First-principles data

With GGA-PBEsol, we obtain for Hf3 In1 Nb1 Pd1 (Pm, #6) (remark: doubtful: the cell and its end members may not have kept one structure) a mixing enthalpy with respect to Cmmm Nb4PdIn and Cmmm Hf4PdIn of 35.92 meV/atom.